Sr/Ge co-substituted GaN in the layered hexagonal phase, kept flat, with cation-site fractions of 12.5% and 12.5%, respectively, stress-free, one quasi-random Ga36Sr6Ge6N48 cell; r2SCAN+rVV10; effective coordination number of Ga: 3.6; mean bond length of Ga: 1.958 Å; effective coordination number of Ge: 4.1; mean bond length of Ge: 1.920 Å; effective coordination number of Sr: 4.6; mean bond length of Sr: 2.398 Å
zinc blende GaN with Sr on 4.17% of the cation sites and Hf on 4.17% of the cation sites, stress-free, one quasi-random Ga44Sr2Hf2N48 cell; r2SCAN+rVV10; effective coordination number of Ga: 4.0; mean bond length of Ga: 1.952 Å; effective coordination number of Hf: 4.0; mean bond length of Hf: 2.041 Å; effective coordination number of Sr: 4.0; mean bond length of Sr: 2.341 Å
GaN with 16.7% cation-site In doping in the layered-hexagonal (h-BN-type) phase, layers held planar, clamped to the wurtzite phase's (0001) plane at -2% biaxial strain, one quasi-random Ga40In8N48 cell; r2SCAN+rVV10; effective coordination number of Ga: 3.1; mean bond length of Ga: 1.837 Å; effective coordination number of In: 3.6; mean bond length of In: 2.067 Å; effective coordination number of N: 3.0; mean bond length of N: 1.856 Å
wurtzite GaN with Li on 16.7% of the cation sites and Ta on 16.7% of the cation sites, stress-free, one quasi-random Ga32Li8Ta8N48 cell; r2SCAN+rVV10; effective coordination number of Ga: 3.8; mean bond length of Ga: 1.938 Å; effective coordination number of Li: 3.7; mean bond length of Li: 2.032 Å; effective coordination number of Ta: 3.9; mean bond length of Ta: 1.949 Å